First-principles data

When Li (Fm-3m) is measured, the density is 0.5445 g/cm³ (ccp, 78 K) and a = 4.388 Å (γ, fcc, cold worked, below -201 C). Calculations on fcc Li with DFT (PBEsol) yield a ρ of 0.570 g/cm³, a mean nearest-neighbour distance of 3.059 angstrom, a lattice constant a of 4.326 angstrom and a min. NN distance for Li of 3.059 angstrom.